Calculated properties

formula, symmetry, functional, lowest Γ-point phonon frequency excluding acoustic modes (imaginary reported as negative) [cm⁻¹]
C3 Hf1 Ti2, I4/mmm, PBEsol, 180.2
In1 Ni2 Y1, R3̄m, MACE-MPA-0 (machine-learned potential), 85.54